{"compound": "Bi2Sb2S3Te3", "space_group": "Cm, monoclinic", "system": "2D form, 1-layer", "method": "HSE06@PBE", "calculated minimum direct energy gap [eV]": 1.559}
{"compound": "NaCl-type SrO", "system": "(001) facet, 15.4 Å thin film", "measured": "bulk SrO (NaCl type, Fm-3m): smallest direct gap = 5.79 eV (single crystal, 2 K, direct gap at X point)", "method": "HSE06@PBE", "calculated minimum direct energy gap [eV]": 3.842}